Calculated properties

formula, symmetry, method, remark, average electron effective mass [m_0]
Pb3HfTi2O9, "Pm, #6", PBE, doubtful, 1.04